Calculated properties

aluminum orthoniobate [Cmmm], ε_biax = +1.6% in the (010) plane
functional: PBE
calculated direct gap Eg,dir: 1.448 eV